Calculated properties

Formula, Space group, Case, Functional, Density of states within about 0.2 eV of the Fermi energy [states/eV per atom], Strain energy [meV/atom], Mean in-plane stress (negative in compression) [GPa]
Co2Ta3W, Fmm2, ε_biax = +0.75% in the (001) plane, HSE06, 0.579, 1.542, 2.369